DFT results

PBEsol gives the (110) VFe surface (I4/mcm) a surface formation energy of 2.68 J/m2.